crystal; space group; theory; enthalpy of formation [eV atom⁻¹]
MoZnAl2; I-4m2; mBEEF; -0.3
monoclinic CsRb3O4; C2; r²SCAN; -1.1